Simulation summary

Task: estimate the RPBE//r2SCAN+rVV10 result for the removal of one surface atom as SnF4(g) on F-substituted rutile SnO2(110) (initially bare, 4.7 O/nm² replaced, 2 F per O) (cell area 1.29 nm²) (remark: not checked against measurements; an upper bound; sensitive to the slab's thickness).
Answer: energy of removal at the most favourable site found, using surface ligands where any are needed 3.71 eV

Q: What does r2SCAN with HSE06 band edges give for a Ta dopant on a Ga site (TaGa) in luzonite Ga0.75Al0.25As (atomically ordered alloy)?
A: The zero-phonon transition energy for electron capture by the q = +1 defect is 0.95 eV, the structural relaxation energy after a defect of charge +1 captures an electron is 0.10 eV and the PL band width W(300 K) for electron capture by the +1 state is 0.17 eV.

Q: What does TASK give for an O vacancy near the interface of SiO2 on 4H-SiC(1-100) (0.4 Å into the amorphous SiO2 from interface 1, at a site bonded to 2 Si) (remark: one site in one model; one charge is only metastable; the same calculation in HSE06 missed its lab check)?
A: The ε(+2/0) − E_VBM, 4H-SiC is -0.10 eV and the ε(+1/0) − E_VBM, 4H-SiC is -0.29 eV.

Task: estimate the r2SCAN with HSE06 band edges result for Au in an interstitial position (Au_i) in zircon-type hafnium silicate (remark: a lower state may be missing; spin-orbit coupling matters here, and is left out; less sure for a partly filled d or f shell; the carriers may be the host's own; an unsure finite-size correction; the host's gap may be too narrow).
Answer: (3+/2+) triple donor level above the valence band 1.11 eV and (3+/2+) triple donor level below the conduction band 6.13 eV

Task: estimate the HISS result for a •Al≡N3 dangling bond with the Al replaced by Mg, near the interface of Si3N4 on polar-face Al0.25Ga0.75N (depth 0.7 Å in Al0.25Ga0.75N from interface 1 between metal-polar (0001) Al0.25Ga0.75N and Si3N4) (remark: one site in one model; shallow levels aren't counted).
Answer: stable charge state q for EF anywhere in the Al0.25Ga0.75N band gap 0.00 e

Q: What does rev-vdW-DF2 give for an ordered monolayer of the carboxylic acid C3H6O2 (R-COOH → RCOO* + H*, R = ethyl, H* on a surface anion) on bare rutile TiO2(110) (5.23 molecules per nm², 2 per cell) (remark: sensitive to the slab's thickness; not every molecule is bonded to the surface; protons moved, so the layer isn't quite the equation's product)?
A: The average number of bonds to the surface is 1 per molecule and the bond length ⟨r(O_mol–Ti_surf)⟩ is 2.06 Å.

Task: estimate the LAK on r2SCAN geometries result for a Zn atom (bonded to 4 O; 3.69 Å from the defect) at interstitial H (charge -1; as H on metal; nearest metals Zn at 1.7 Å, Zn at 1.8 Å, Zn at 2.8 Å, Zn at 3.1 Å and In at 3.5 Å) in amorphous InZnO_x (In/Zn = 1/1) (remark: such values missed their lab check; a learned potential made the glass; usually not the lowest form at this charge).
Answer: C_Q (e²qQ/h) of ⁶⁷Zn 21.8 MHz

Task: estimate the ωB97M-V//ωB97X-D3(BJ) result for the gas-phase ion-pair formation e⁻ + Ru(CO)(tBu-dad) → Ru(CO)⁺ + tBu-dad⁻ + e⁻ (tBu-dad: 1,4-di-tert-butyl-1,4-diazabutadiene) (remark: not checked against measurements; far from the other functionals; a ground state's spin is unsure).
Answer: Eth (thermochemical, 0 K) 9.67 eV

Task: estimate the r2SCAN+rVV10 result for MoCl5 adsorbed on bare TiN(111), ending in Ti (coverage 1.08 per nm², reacted: split into MoCl (on Ti) and 4 × Cl (on Ti), 4 Mo-Cl bonds opened) (remark: this method missed its lab check; the slab's magnetism is unchecked; the slab's magnetism is probably much exaggerated; other products may be lower).
Answer: adsorption energy of the reacted state relative to the gas-phase molecule (negative if exothermic) -12.14 eV

Task: estimate the LDA result for polar orthorhombic (Pca21) Hf0.5Zr0.5O2 with Sn on 6.25% of the cation sites ((001) film at -2% biaxial strain, one quasi-random Hf15Zr15Sn2O64 cell, uniform polarization reversal with the polar and spacer layers swapping roles) (remark: the same calculation in r2SCAN+rVV10 missed its lab check; real films switch at far lower fields).
Answer: intrinsic Ec from the steepest slope of the path (forward) 14.9 MV/cm and intrinsic coercive field from the maximum slope of the switching path, backward 14.8 MV/cm

Q: What does r2SCAN+rVV10 give for B3-type GaN with cation-site occupancies of 8.33% Li and 8.33% Ta (0 GPa, Ga40Li4Ta4N48 quasirandom supercell, single configuration)?
A: The effective coordination number of N is 3.9 and the average bond length lav of N is 1.952 Å.

Task: estimate the r2SCAN result for an Au dopant on a Ti site (AuTi) in tetragonal perovskite lead titanate.
Answer: nearest-neighbour Au–O distance, charge state -1 1.99 Å, Au dopant offset from the lattice site at q = -1 0.24 Å, nearest-neighbour Au–O distance, charge state -3 1.99 Å and Au dopant offset from the lattice site at q = -3 1.03 Å